Ta3Nb2TiC6 (P1), neutral Ta vacancy (site 3 of 3), 24-atom cell
functional: HISS
density of states within about 0.4 eV of the Fermi energy: 0.202 states/eV per atom

La$_2$RhAu$_3$Zn$_4$ (P$\bar{4}$m2), neutral Au-site vacancy (5-fold site), 30-atom simulation cell
functional: r²SCAN
density of states within about 0.4 eV of the Fermi energy: 0.581 states/eV per atom

Ta2W3S5Se5 (Cm), Te substituting for Se (site 1 of 5), 1 in 15
functional: HSE06+D3(BJ)
density of states within about 0.4 eV of the Fermi energy: 0.148 states/eV per atom

Sb4S3SeTe2 (R3m)
functional: HSE06+D3(BJ)
calculated largest E$_g$ near the Fermi energy: 0.500 eV
calculated energy of the lowest unoccupied state relative to the highest occupied state: 0.500 eV

LaPtRhGe$_2$, (100) slab, ~8 Å thick, indexed on the ordered crystal's axes
functional: HSE
calculated VBM–CBM gap: 0.00 eV

CaPtGeSi2 (I4mm), (100) surface, 6.4 Å film
functional: r2SCAN+SOC
E$_{surf}$: 0.96 J/m2

TiAlCu$_3$ (R3m)
functional: MACE-MPA-0 (machine-learned potential)
compression modulus: 122 GPa

Ta$_2$NbFe$_9$ (R$\bar{3}$m), neutral Ta-site vacancy, 36-atom simulation cell
functional: r²SCAN
density of states within about 0.4 eV of the Fermi energy: 0.733 states/eV per atom
spin polarization around the Fermi energy: -9.55 %
total spin magnetic moment of the cell: 54.84 μB
largest atomic spin magnetic moment: 2.576 μB